DFT results

## PdNb$_{2}$Se$_{6}$ (C2/m), (100) in-plane biaxial strain of +1.5%, no out-of-plane cell relaxation
OFR2 results
computed band gap: 0.0 eV

## Cs$_{2}$MnCl$_{4}$ (I4/mmm)
HSE06 results
remark: not the ground state
length of lattice vector a: 5.187 Å
lattice parameter c: 17.02 Å
mass density: 3.356 g cm⁻³
mean NN distance: 2.837 Å
measured: a = 5.137 Å (α, K2NiF4 type, powder)

## Au$_{6}$In$_{2}$Ag (C2/m)
HSE06 results
computed band gap: 0.0 eV

## La4As2SSe2 (C2/m), +2% uniaxial strain along [010], other dimensions held
CHGNet 0.3.0 (machine-learned potential) results
strain energy per atom: 2.955 meV atom⁻¹
uniaxial normal stress (compression negative): 1.520 GPa

## InGa$_{6}$As$_{7}$ (R3m)
vdW-DF2 results
remark: doubtful: it includes the strain energy of another functional's geometry
formation enthalpy: -0.2 eV/atom

## Sc$_{4}$ZrHg (P4/mmm)
r²SCAN results
density of states within about 0.2 eV of the Fermi energy: 1.373 states/eV per atom

## C$_{23}$H$_{25}$NO$_{4}$ (P$\bar{1}$)
HSE06+D3(BJ) results
remark: doubtful: the cell isn't fully relaxed
lowest zone-center optical phonon frequency (negative if imaginary): 29.17 1/cm

## IrCo5Ni (Cmmm)
PBEsol results
mass density: 11.81 g cm⁻³
mean NN distance: 2.454 Å
length of lattice vector a: 3.550 Å
lattice parameter b: 24.50 Å
lattice parameter c: 3.529 Å

## ScAgHfS4 (Imma), -1% uniaxial strain along [010]
HSE06 results
computed band gap: 1.6 eV

## TaMnNi$_{2}$ (I4/mmm)
r²SCAN results
magnetic moment per atom: 0.7 μB per atom

## BaCu$_{2}$O$_{2}$ (I4$_{1}$/amd), under uniaxial strain of +3% in the [001] direction, other dimensions fixed
HSE06 results
computed E$_{g}$ (direct): 2.938 eV
strain energy per atom: 5.900 meV atom⁻¹
uniaxial normal stress (compression negative): 3.555 GPa

## MoMnFeZn (F-43m), -3% biaxial strain in the (001) plane
PBEsol+DMFT results
computed band gap: 0.0 eV